Computed values

With r2SCAN, we obtain for tetragonal HfZr$_2$SnO$_8$ [I$\bar{4}$] (remark: doubtful: it includes the strain energy of another functional's geometry) a formation enthalpy of -3.31 eV per atom.

With PBEsol, we obtain for the neutral Sn$_{Ge}$ defect (site 3 of 7) in trigonal ordered Sn$_{0.125}$Ge$_{0.875}$ [P3m1] (Sn-rich limit, 32-atom supercell) (remark: doubtful) an energy of formation of 0.23 eV.

Calculations on the Nb$_{W}$ defect (site 1 of 2) in orthorhombic W$_2$MoReS$_8$ [Pmm2] (sublattice concentration 1/4) with PBE+D3(BJ) yield a substitution energy E$_{sub}$ of -2.20 eV.

With r2SCAN+D4, we obtain for the neutral V$_{Bi}$ defect (site 3 of 3) in a sheet of Bi$_3$SbS$_6$ (30-atom host supercell) (remark: doubtful) a total spin magnetic moment of the cell of 1 μB and a maximum site-projected spin moment of 0.143 μB.

With PBE, we obtain for the In$_{Si}$ defect (next to 5 Si and 5 W) in orthorhombic ordered W$_{0.75}$Mo$_{0.25}$Si$_2$ [Pmmm] (sublattice concentration 1/16) a D(E) averaged from about 0.4 eV below to about 0.4 eV above E$_F$ of 0.195 states/eV per atom.

With PBE, we obtain for rhombohedral ordered CdS$_{0.5}$Se$_{0.5}$ [R$\bar{3}$m] (remark: doubtful) a D(E) averaged from about 0.2 eV below to about 0.2 eV above E$_F$ of 0.108 states/eV per atom.

Calculations on a neutral In-on-Ga antisite in InGaAlAs3 [Imm2] (30-atom cell) with HSE06 yield a computed largest spacing between adjacent energy levels near the Fermi level of 1.251 eV and a computed electronic gap between occupied and empty levels of 1.251 eV.

With rigid-ion Morse (force field), we obtain for orthorhombic Ti$_2$SiGeO$_8$ [Immm] a speed of sound (shear waves, polycrystal) of 5.483 km/s and an elastic-constant Debye temperature T$_D$ of 853.2 K.

With SevenNet-0 (machine-learned potential), we obtain for the cubic WCo$_3$(111) surface [Pm$\bar{3}$m] (film 6.2 angstroms in thickness) a surface formation energy of 2.81 J/m².

With PBEsol, we obtain for orthorhombic Fe$_7$Ni [Cmmm] a D(E) averaged from about 0.4 eV below to about 0.4 eV above E$_F$ of 1.042 states/eV per atom, a spin polarisation near the Fermi level of -8.22 % and a maximum site-projected spin moment of 2.460 μB.

With PBEsol, we obtain for the orthorhombic W$_2$MoSi$_6$(001) surface [C222] (film 6.6 angstroms in thickness) a work function Φ of 4.43 eV.

With WC, we obtain for the tetragonal Li$_2$BaGa$_2$(100) surface [I4/mmm] (film 7.4 angstroms in thickness) (remark: doubtful: it includes the strain energy of another functional's geometry) a surface formation energy of 0.78 J/m².